Calculated properties

gas-phase dissociative ionization e⁻ + HfMeF3 → HfF3⁺ + CH3 + 2 e⁻ by PBE0-D3(BJ)//ωB97X-D3(BJ) (remark: not checked against measurements) => thermochemical threshold energy at 0 K 11.42 eV